DFT results

crystal; symmetry; system; method; remark; result
gas-phase dissociation ZrH(vinyl)3 → ZrH(vinyl)2 + C2H3; -; -; PBE0-D3(BJ)//ωB97X-D3(BJ); not checked against measurements; bond dissociation energy at 0 K 3.37 eV
a-InGaZnO₄; -; reaction Zn-O + H2S → Zn-SH + H-O of one molecule with one Zn-O bond, at one 1.97 Å bond picked for a low transition state and for a low product, with the attacked Zn bonded to 4 O, and the leaving O to 2 Zn and 2 In at angles of 84°, 113° and 166° to the bond, in the product; r2SCAN+rVV10; "a learned potential made the glass; other bonds change too; the attacked bond doesn't fully break"; "Bader charge of the attacked Zn 1.29 e; Bader charge of the leaving O -1.32 e; Bader charge of the molecule's S -0.49 e; Bader charge of the transferred H 0.63 e"
GaN(10-10) passivated with NH₂ on Ga and H on N, one on each top-layer atom; -; reaction N-H* + Ga(NMe2)3 → N-Ga(NMe2)2* + HNMe2 (first ligand exchange), 0.99 nm² cell; r2SCAN+rVV10; -; length of the new Ga-N bond in the product 1.90 Å
cubic CaF₂; #225; point defect Ptᵢ; DD-RSH-CAM; "a lower state may be missing; a further charge may be stable; this method missed its lab check"; lowest stable charge -2 e
non-crystalline In-Ga oxide of metal composition In:Ga = 1:5; -; Ga atom (bonded to 4 O at 1.80 to 1.90 Å), defect-free, quenched sample 8; r2SCAN with semicore states; "such values missed their lab check; a learned potential made the glass"; quadrupole coupling C_Q of ⁷¹Ga 19.4 MHz
amorphous SiO₂ film on amorphous InGaZnO₄; -; "Si atom (bonded to 3 O at 1.58 to 1.69 Å and 1 Si at 2.39 Å; 1.4 Å from the defect's centre; 2.0 Å into the amorphous SiO2 from the interface) at an O vacancy (charge 0; 3.2 Å into the amorphous SiO2 from the interface) in a stack"; hybrid DFT (HSE06); one small model of the interface; intrinsic-atomic-orbital (IAO) charge of Si (ground state) 1.31 e
SiH₄* → SiH₃* + H* on the Ni-terminated (100) surface of δ-Ni₂Si (b < a < c setting) with 2.9 PF₃/nm² preadsorbed; -; 1.05 nm² cell; harmonic transition-state theory on rev-vdW-DF2; this method missed its lab check on clean surfaces' barriers; "log10 of the forward rate constant in s⁻¹ (200 °C) 13.0; log10 of the forward rate constant in s⁻¹ (300 °C) 13.1; log10 of the forward rate constant in s⁻¹ (400 °C) 13.1; log10 of the reaction probability per collision from the gas (300 °C, if the layer doesn't block it) 0.0"
conversion of AlF* + H* to Al* + HF* over Ni₂Al₃(10-11) with Al termination; -; -; optB88-vdW//rev-vdW-DF2; "the same calculation in rev-vdW-DF2 missed its lab check; a lower path, on which other bonds change too, may exist"; activation barrier from the separately adsorbed reactants 2.70 eV
(001)-oriented polar orthorhombic Hf₀.₅Zr₀.₅O₂ (space group Pca2_1) between short-circuited tantalum-terminated TaN(111) electrodes; -; 8 cation planes thick, ordered alloy, rock-salt TaN strained to fit the film, abrupt single-domain model, polarization counted from cubic fluorite, with 1 O added for each outermost cation at its top interface, polarized toward the top interface, planes counted from the interface that the polarization points away from; r2SCAN+rVV10; "not checked against measurements; an electrode reconstructed"; "mean cation Bader charge in cation plane 7 2.65 e; mean cation Bader charge in cation plane 8 2.55 e"
gaseous GaH(hmds); -; name: (bis(trimethylsilyl)amido)hydridogallium; ωB97M-V//ωB97X-D3(BJ); not checked against measurements; adiabatic electron affinity 1.74 eV
amorphous phase of In-Ga-Zn-O with 4:2:3 cation stoichiometry; -; "In atom (neighbours O at 2.11, 2.13, 2.14 and 2.22 Å; nearest metal Ga at 3.14 Å; 1.69 Å from the defect) with the most spin in its sphere at an O vacancy with one H 3.5 Å away (charge 0; as H on metal; the missing O was bonded to 1 In, 1 Ga and 2 Zn; the metals nearest to the vacant site are In at 1.7 Å, In at 2.2 Å, In at 2.3 Å, Zn at 2.9 Å and Ga at 3.4 Å)"; HSE06 on r2SCAN geometries; "a learned potential made the glass; this form is never the stable one in HSE06"; "net s spin on the atom (in its PAW sphere) 0.086 electrons; net p spin on the atom (in its PAW sphere) 0.076 electrons; net d spin on the atom (in its PAW sphere) 0.010 electrons"
cubic diamond (C); -; Mg_C-v_C complex, charge -2, spin 1, about D3d symmetry, nucleus: C with 4 C at 1.53 to 1.55 Å, 2.42 Å from the atom with the most spin, mean of 12 alike; PBEsol on HSE06 geometries; -; "isotropic ¹³C hyperfine coupling a 5.23 MHz; axial ¹³C hyperfine coupling b (A∥ = a + 2b) 1.13 MHz; net spin on the atom (in its Voronoi cell) 0.016 electrons"